Simulation summary

According to r2SCAN+rVV10, a shorted metal-ferroelectric-metal structure of Pca2_1 Hf$_{0.5}$Zr$_{0.5}$O$_2$(111) with Ru(0001) as top and bottom electrodes (6 cation planes thick, ordered alloy, hcp Ru strained to fit the film, abrupt single-domain model, polarization counted from cubic fluorite, with 1/2 O removed for each outermost cation at its top interface, polarized away from the top interface, at the interface that the polarization points away from) (remark: not checked against measurements) has an areal density of contacts from the film's Hf to the electrode's Ru of 17.7 per nm², a shortest length of contacts from the film's Hf to the electrode's Ru of 2.80 Å and a mean length of contacts from the film's Hf to the electrode's Ru of 3.27 Å.
According to HSE06, migration of the Mn interstitial in wurtzite aluminum nitride [P6$_3$mc] (path: the lowest for long-range travel within one plane, charge +2) (remark: the supercell may bias an open shell's anisotropy; not checked against measurements) has a lowest principal value of the saddle's elastic dipole less the ground state's orientation average (positive if it expands the crystal) of -1.7 eV, a middle principal value of the saddle's elastic dipole less the ground state's orientation average (positive if it expands the crystal) of -1.6 eV and a highest principal value of the saddle's elastic dipole less the ground state's orientation average (positive if it expands the crystal) of 10.1 eV.
At the r2SCAN with a full core hole level, an O atom (neighbours In at 2.09 Å (which has 6 O), In at 2.14 Å (5 O), In at 2.17 Å (6 O), In at 2.20 Å (5 O); 3.01 Å from the defect) at an O vacancy (charge 0; the missing O was bonded to 4 In; nearest metals In at 1.6 Å, In at 1.8 Å, In at 2.2 Å, In at 2.5 Å and In at 3.6 Å) in a-In$_2$O$_3$ (remark: such values missed their lab check; a learned potential made the glass) shows a shift of the onset of the O K-edge absorption (relative to the same atom without the defect) of -0.28 eV and a shift of the centroid of the O K-edge absorption (relative to the same atom without the defect) of 0.45 eV.
At the ωB97X-D3(BJ) level, gaseous LuF2⁻ (singlet, anion of: lutetium difluoride) shows a zero-point energy of 0.069 eV.
At the ωB97X-D3(BJ) level, gaseous Mg(OH) (name: hydroxomagnesium) shows a harmonic wavenumber (mode 1 of 3 in ascending order) of 159 cm-1, a harmonic wavenumber (mode 2 of 3 in ascending order) of 758 cm-1 and a harmonic wavenumber (mode 3 of 3 in ascending order) of 4066 cm-1.
At the HSE06 + transition-state theory with a kT/h prefactor level, a normal In-O bond near the amorphous SiO$_2$/amorphous InGaZnO$_4$ interface (model 2) (0.2 Å into the amorphous SiO2 from interface 2, total charge 0, reaction: In-O + H2O → In-OH + H-O) (remark: one path at one site in one model; the bonds that change differ from those named; not checked against measurements) shows a log10 of the zero-point-corrected reverse rate per second (at 125 °C) of 6.9 and a log10 of the zero-point-corrected reverse rate per second (at 400 °C) of 9.6.
According to RPBE on r2SCAN geometries, an Ag dopant on a Zr site in zirconium mononitride (ZrN) [Fm$\bar{3}$m] (rich limits set by the pure elements or spontaneous vacancies, ignoring other compounds) (remark: not checked against measurements) has a solution energy (Zr-rich, Ag from bulk Ag) of 4.31 eV and a solution energy (N-rich, Ag from bulk Ag) of 2.34 eV.
According to r²SCAN, an O atom (bonded to 3 In; 3.00 Å from the defect) at an O vacancy holding one H (charge -1; as H on metal; the missing O was bonded to 2 In and 1 Ga; nearest metals In at 2.0 Å, In at 2.0 Å, In at 3.4 Å, In at 3.4 Å and In at 3.5 Å) in amorphous In-Ga-O with In:Ga = 3:1 (remark: not checked against measurements; a learned potential made the glass; metals trap two of the electrons, and in HSE06 such forms are almost never as stable as charge +1; without the cell's charged background, about 0.2 eV higher per unit of positive charge; with the core hole its sign may differ) has an initial-state O 1s binding-energy shift (relative to its element's mean in the defect-free film) of -0.12 eV and an initial-state O 1s binding-energy shift (relative to the same atom without the defect) of -0.02 eV.
According to PBEsol on r2SCAN geometries, slip by 1/2[1-11] on (110) in Cu1 Pd1 [Pm$\bar{3}$m] (remark: not checked against measurements) has a unstable stacking fault energy (relaxed only along the normal) of 484 mJ/m² and a fault energy after the whole slip (relaxed only along the normal) of 158 mJ/m².
At the transition-state theory on optB88-vdW//r2SCAN+rVV10 level, the reaction [C4H7O]* + Mo(cht)(CO)3 → [C4H7O]Mo(cht)(CO)2* + CO (Mo(cht)(CO)3 = tricarbonyl(cycloheptatriene)molybdenum) at a full inhibitor layer of butanal (bound by butanal → C4H7O* + ½ H2; 5.9 per nm²) on clean Mo(110) (1.54 nm² cell, gas at 10 Pa) (remark: not checked against measurements; from a constrained structure, not a true saddle; with estimated vibrations) shows a Arrhenius activation energy of the reaction from the adsorbed state (250 °C) of 3.76 eV, a log10 of the rate constant of the reaction from the adsorbed state in s⁻¹ (250 °C) of -26.5 and a log10 of the reaction probability per collision (250 °C) of -38.6.
According to r2SCAN+rVV10, a free-standing (010) film of 6 cation layers cut from polar orthorhombic (Pca21) HfO2 (polar axis c, at +1.5% biaxial strain, bare) (remark: not checked against measurements) has an energy of the equally strained crystal that it was cut from relative to the bulk monoclinic (P21/c) phase without strain of 64.2 meV per cation.
According to ωB97M-V/SMD//B3LYP-D4, aqueous-phase Ge–H bond breaking induced by OH⁻ in the GeH(SiH$_3$)$_2$–H cluster representing SiGe (3 further explicit waters, etchant at 1 mol/L, direct path with no adduct) (remark: this method missed its lab check; ωB97M-V's barriers for Ge and SiGe are far above those from measured etch rates) has a Gibbs energy barrier at 25 °C (largest rise from the reactants or any minimum reached first) of 125.5 kJ/mol, a log10 of the Eyring rate per bond in s⁻¹ (25 °C, 1 mol/L of etchant) of -9.2 and a log10 of the second-order Eyring rate constant per bond in L mol⁻¹ s⁻¹ (25 °C, dilute limit) of -9.2.